{"compound": "Ca1 Ga4 O7", "space_group": "No. 15", "system": "uniaxial [010] strain of +1%", "method": "GFN1-xTB (tight binding)", "E_strain [meV/atom]": 0.453, "axial stress under uniaxial loading (tensile positive) [GPa]": 1.094}